[PBE0-D3(BJ)//ωB97X-D3(BJ)] gas-phase ion-pair formation e⁻ + BMe2(NH3) → BMe2⁻ + NH3⁺ + e⁻ (remark: not checked against measurements): thermochemical threshold at 0 K = 11.03 eV
[transition-state theory on r2SCAN+rVV10 (no better than guessing on published processes)] clean (001) surface of C54-phase TiSi2 compared with an amorphous SiO2 surface bearing 4.1 OH/nm², initial uptake of HfCl4 after the inhibitor (dimethylamino)trimethylsilane (100 Pa; a layer with a one-molecule gap in each cell wherever it stays), precursor at 10 Pa (remark: this method missed its lab check on sticking probabilities; first steps on ideal surfaces, not a film's selectivity; one patch of a glass that a learned potential made; the slab has a lower form; this approach missed its lab check on selectivity; uptake on SiO2 may be too high; uptake on TiSi2(001) is rough): log₁₀ of the uptake-rate ratio of TiSi2(001) to SiO2 at 150 °C = 1.5, log₁₀ of the uptake-rate ratio of TiSi2(001) to SiO2 at 250 °C = 2.0
[scalar-relativistic r2SCAN] an isolated pair of neutral Na and Ir atoms, lowest electronic state found: HOMO energy at 2 Å = -4.27 eV, HOMO energy at 2.2 Å = -3.96 eV
[ωB97X-D3(BJ)] ligand redistribution SiH2I2(g) + Zn(C2H5)2(g) → SiH2ICH2CH3(g) + Zn(C2H5)I(g): bond length r(Si–I) (reactant 1, reacting bond) = 2.41 Å, Mayer bond order in reactant 1 of the Si–I bond involved in the reaction = 1.18, Hirshfeld partial charge on the Si atom of the first reactant = 0.24 e, separation between the Zn and C atoms of the second reactant's reacting bond = 1.96 Å, Mayer bond index for the Zn-C bond that reacts in the second reactant = 0.97, q(Zn) (Hirshfeld, second reactant) = 0.48 e
[r2SCAN+rVV10] Sc-doped wurtzite AlN with Sc on 33.3% of cation sites, (0001) film at +3% biaxial strain, one quasi-random Al32Sc16N48 cell (remark: this method missed its lab check; functionals disagree widely): electromechanical coupling coefficient k_t² = 40.8 %
[ωB97M-V/SMD//B3LYP-D4] intermediate that forms when the F⁻ ion cleaves the Ga–O bond of an aqueous GaF2(H2O)-OGa(OH)2(H2O) cluster representing Ga2O3, 3 further explicit waters, etchant at 1 mol/L, a path on which the metal first binds the new group; at this point: with the bond whole and a new group other than water on the metal: Wiberg bond index (WBI) for the Ga-O bond to the departing group = 0.49, partial charge on the central Ga from IAO population analysis = 1.44 e, intrinsic atomic orbital (IAO) charge of the departing oxygen = -0.84 e
[HSE06 + one-dimensional multiphonon theory] ZnO, oxygen divacancy, net spin 1 μB at charge +1 and 0 μB at charge 0 (remark: one charge is never the lowest (negative U); the pair isn't bound at some charges; near or past the s-wave limit, so it only shows fast capture; such values missed their lab check badly, and real capture can be far faster): direct non-radiative multiphonon capture cross-section for electrons at room temperature, defect initially in charge state +1 = 6.3e-13 cm², direct non-radiative multiphonon capture cross-section for electrons at 150 K, defect initially in charge state +1 = 1.6e-12 cm², direct non-radiative multiphonon capture cross-section for electrons at 450 K, defect initially in charge state +1 = 3.6e-13 cm², Cn (300 K, direct multiphonon capture, defect charge q = +1 before capture) = 1.5e-05 cm³/s, activation energy of the electron capture cross-section near 300 K, charge state +1 = -0.04 eV
[r2SCAN] interstitial C at the coincidence interface of NiAl(110) with Ru(0001), one solute atom per 0.93 nm², matched at 8:15 surface cells, rotated by 30°, Ru strained by -0.2% and -2.2% (remark: this method missed its lab check; an idealized interface, with no sites tried inside the Ru; the conductor would break within itself first): Rice-Wang strengthening energy per solute atom (positive = strengthening, negative = embrittling), solute remaining on the NiAl surface = 0.24 eV, change in interfacial work of separation ΔW_sep per area, solute on the NiAl side after fracture = 0.04 J m-2
[scalar-relativistic Hartree-Fock] an isolated pair of neutral P and S atoms, lowest electronic state found, head-on collision, by centre-of-mass energy (remark: not checked against measurements): distance of closest approach at 1 eV = 1.571 Å, distance of closest approach at 3 eV = 1.505 Å, distance of closest approach at 10 eV = 1.368 Å, distance of closest approach at 30 eV = 1.182 Å, distance of closest approach at 100 eV = 0.909 Å, distance of closest approach at 300 eV = 0.641 Å
[PBEsol ΔSCF on r2SCAN+rVV10 geometries] clean C54 TiSi2(001) surface, C atom (bonded to 2 F and C) of intact adsorbed hexafluorobutadiene, coverage 0.64 per nm² (remark: not checked against measurements; the thin slab distorts; the surface is metastable, as it has a lower form; at best metastable, as a reacted form is lower): C 1s binding energy shift with respect to C bound to 2 F and another C in gaseous C4F6 (adsorbate-free surface's work function added) = -3.12 eV
[transition-state theory on rev-vdW-DF2//r2SCAN+rVV10] bare Mo(110), reaction Mo(CO)6 → Mo(CO)5* + CO* at a full inhibitor layer of butanoic acid (bound by nPrCOOH → C4H7O* + O* + ½ H2; 3.9 per nm²), less one molecule per cell,, 1.54 nm² cell, gas at 10 Pa (remark: not checked against measurements; a higher saddle may lie on the way; from a constrained structure, not a true saddle; with estimated vibrations): Arrhenius activation energy of the reaction from the adsorbed state at 250 °C = 0.12 eV, base-10 logarithm of the unimolecular rate constant from the adsorbed state in s⁻¹ at 250 °C = 11.9, lg(k_rev/s⁻¹), T = 250 °C = 6.5, log10 of the forward turnover frequency in s⁻¹ at 250 °C, neglecting the reverse reaction = 1.7
[r2SCAN] amorphous In-Ga oxide (In:Ga = 1:2), H on metal at an O vacancy holding one H (charge -1; with two electrons trapped on metals) (remark: such values missed their lab check, which had only other elements; a learned potential made the glass; some sites may ionize in a larger cell; most sites are probably less stable than at charge +1): avg. absolute ²H QCC (C_Q, 5 sites) = 0.070 MHz, minimum magnitude of the ²H quadrupolar coupling constant C_Q over 5 sites = 0.044 MHz, ²H C_Q magnitude (max. of 5 sites) = 0.083 MHz, standard deviation (1σ) of the magnitude of the ²H quadrupolar coupling constant C_Q over 5 sites = 0.019 MHz
[r2SCAN+rVV10] SiH3(NMe2) adsorbed on 4H-SiC(0001), with one OH on each top Si atom, coverage 1.02 per nm², intact (remark: an idealized termination): min. d(H···N), H-bond with surface O-H as the donor = 1.90 Å, largest change in d(Si–N) from the free to the adsorbed molecule = 0.024 Å, largest change in d(Si–H) from the free to the adsorbed molecule = -0.016 Å, largest change in d(C–N) from the free to the adsorbed molecule = 0.013 Å
[r2SCAN on HSE06 geometries] β-Ga2O3 (space group C2/m), Co on Ga's site, charge -1, spin 3/2, on the Ga site with 6 O at a mean 2.00 Å, about Cs symmetry, nucleus: Ga with 4 O at 1.84 Å, 3.26 Å from the atom with the most spin: e²qQ/h for ⁶⁹Ga = -19.4 MHz, net unpaired spin inside the atomic Voronoi polyhedron = 0.002 electrons
[CCSD(T)//ωB97X-D3(BJ)] reaction of SiCl(CH3)3 with Si2H6 to form CH3Si(CH3)2SiH3 and SiH3Cl in the gas phase (remark: not checked against measurements): ΔH‡(298 K) relative to separated reactants on the singlet surface = 277.4 kJ/mol
[RPBE//rev-vdW-DF2] elementary step CH3C* → CH2C* + H* on β-Mo2N(001) (Mo/N termination): Ea from the adsorbed reactant = 0.39 eV
[r2SCAN+rVV10] rearranged hydroxyl-terminated (OH) hexagonal La2O3(0001) slab after HCl adsorption at 3.3 molecules nm⁻², 1.20 nm² cell (remark: a rebuilt layer, which a real surface needn't reach): mean Bader charge (added H bonded to 1 La and 1 O) = 0.59 e, mean H-La bond length (added H bonded to 1 La and 1 O) = 2.589 Å, mean H-O bond length (added H bonded to 1 La and 1 O) = 0.999 Å
[LAK] tetragonal NiZn (remark: not checked against measurements): ballistic conductance per unit area across the (001) plane = 1.05 ×10¹⁵ S/m², ballistic conductance per unit area across the (100) plane = 0.660 ×10¹⁵ S/m², ballistic conductance per unit area across the (110) plane = 0.575 ×10¹⁵ S/m², ballistic conductance per unit area across the (101) plane = 0.776 ×10¹⁵ S/m², ballistic conductance per unit area across the (111) plane = 0.721 ×10¹⁵ S/m², ballistic conductance per area, mean over all planes = 0.754 ×10¹⁵ S/m²
[ωB97M-V//ωB97X-D3(BJ)] gas-phase dissociative ionization e⁻ + SnCl2(OEt) → SnCl(OEt)⁺ + Cl + 2 e⁻ (remark: not checked against measurements): thermochemical threshold at 0 K = 10.98 eV
[PBE0-D3(BJ)] the gas-phase reaction Sr(NMe2)2 → SrH(NMe2) + MeN=CH2 (remark: not checked against measurements): ΔrH(298 K) = 171.6 kJ/mol, reaction entropy at 298 K and 1 bar = 171 J/(mol K)
[optB88-vdW//rev-vdW-DF2] rutile-type NiF2 (remark: not checked against measurements; open d shells are described poorly without a U): enthalpy of formation at 298 K from solid Ni and F2 gas at 1 bar (harmonic approximation) = -1.880 eV/atom
[RPBE ΔSCF on r2SCAN+rVV10 geometries] bare NiSi(010), in the setting Pnma, whose b is the shortest axis, Ti atom (in Cl3Ti; bonded to 3 Cl, and to 3 Si and 4 Ni of the surface) of reacted TiCl4 (split into Cl3Ti (on Ni and Si) and Cl (on Si)), coverage 0.89 per nm² (remark: its lab check passed, but had no case like this; the thin slab distorts; the surface is metastable, as it has a lower form; its calibration, in a metal, may not carry over; other products may be lower; less sure for a transition metal in a compound): Ti 2p3/2 XPS peak position on a Fermi-referenced binding-energy scale calibrated with one measured line = 454.50 eV
[ωB97X-D3(BJ)] gaseous BMeBr2⁺, doublet, cation of: dibromo(methyl)borane: ZPE = 1.128 eV, lowest harmonic vibrational wavenumber = 46 cm⁻¹, max. harmonic vib. freq. = 3170 cm⁻¹
[r2SCAN+rVV10] (10-14) MgCl2, top Mg atom (originally bonded to 5 Cl) carrying 1 C2H5 (the surface has 1 Cl fewer), 1.56 nm² cell: Bader charge on Mg = 1.73 e, total Bader charge on the ligands = -0.82 e, outward relaxation of the Mg atom = -0.02 Å, shortest Mg–surface bond length = 2.42 Å, number of remaining Mg–surface bonds = 4